Task: estimate the r²SCAN result for NaCdGe (010) (P2$_{1}$/c).
Answer: specific surface energy 0.54 J/m2